{"compound": "La2NBr2Cl", "space_group": "Ibam", "method": "DFT-r2SCAN", "ρ [g/cm^3]": 5.15, "energy above the convex hull of competing phases [meV atom⁻¹]": -11, "cohesive energy Ec [eV per atom]": 5.12}
{"compound": "Ru1 Si1 Ta1", "space_group": "No. 62", "method": "DFT-r2SCAN", "ρ [g/cm^3]": 11.76, "energy above the convex hull of competing phases [meV atom⁻¹]": -73, "cohesive energy Ec [eV per atom]": 7.02, "DOS(EF) [per eV per atom]": 0.63}